Crystal; Case; Functional; Remark; Result
bare tetragonal W2N(001), of the β-Mo2N type; reaction Hf(NMe2)4 → Hf(NMe2)3* + NMe2* (Hf(NMe2)4 = tetrakis(dimethylamido)hafnium), 1.46 nm² cell; r2SCAN+rVV10; "the saddle may be that of another motion; the slab has a lower form"; "dTS(Hf–N) of the bond cleaved in the reaction 3.45 angstrom; lower bound on the imaginary frequency of the transition state 143 cm^-1"
bare cubic TaN(100), distorted; reaction HfCp(NMe2)3 → Hf(C5H5)(NMe2)2* + NMe2* (HfCp(NMe2)3 = (cyclopentadienyl)tris(dimethylamido)hafnium), 1.54 nm² cell; r2SCAN+rVV10; "a structure isn't fully relaxed; the ideal slab's distortion is peculiar to this cell"; "dTS(Hf–N) of the bond cleaved in the reaction 3.86 angstrom; lower bound on the imaginary frequency of the transition state 150 cm^-1; ZPE contribution to the energy of the transition state measured from the separated reactants 0.09 eV"